Computed values

compound; space group; case; theory; remark; result
YSeO3F; P21/c; (001) surface, 3.5 Å film; r2SCAN; -; calculated smallest direct gap 5.325 eV
GaAlSe3; Cmc21; -; HISS+SOC; -; "calculated smallest direct gap 3.140 eV; hole mass (harmonic mean over directions) 0.603 m_e"
Rb2CdSbH; P21/m; (010) surface, 9.4 Å film; HISS+SOC; -; calculated smallest direct gap 1.774 eV
CuGa2AsSe2; Cmc21; (110) surface, 11.9 Å thick; r²SCAN+D3(BJ)-ATM; -; calculated smallest direct gap 0.963 eV
Ba2GeO2Te2; P21/m; (010) surface, 15.9 Å thick; r2SCAN; -; calculated smallest direct gap 1.688 eV
ordered Mg0.5Zn0.5S0.5Se0.5; R3m; (11-20) surface, 6.0 Å thick; HSE06@PBE; -; calculated smallest direct gap 3.517 eV
CBiO3; R-3m; isolated sheet, 2 layers thick; HSE06+D3; -; calculated smallest direct gap 3.096 eV
PbFCl-type BaFI; -; (100) surface, 6.9 Å thick; PBEsol; -; calculated smallest direct gap 3.250 eV
BiSb3Se4Te2; Cm; isolated sheet, 3 layers thick; HSE06+D3; doubtful: the cell may not be fully relaxed; calculated smallest direct gap 1.059 eV
Na6AsBi; P-6m2; -; r2SCAN; -; calculated smallest direct gap 0.300 eV
MgZn2S3; I-4m2; -; HSE06@PBE; -; calculated smallest direct gap 3.662 eV
Ca3STe2; P-3m1; (11-20) surface, 8.6 Å thick; SCAN+rVV10; -; calculated smallest direct gap 2.435 eV